Compound	System	Functional	Remark	Segregation energy from an interstitial site in bulk RuAl (negative if bound) (mean per solute atom) [eV]
solute F at the asymmetric Σ75 (3 4̄ 0)/(2 1̄1 10) interface between two CsCl-type RuAl grains misoriented by 52.2°	lowest-energy configuration from the search, coverage 3.0 nm⁻²	DFT (PBEsol)	not checked against measurements; the solute changed the boundary's structure; counted from an added atom in the bulk, though it's lower there on a host's site	-3.69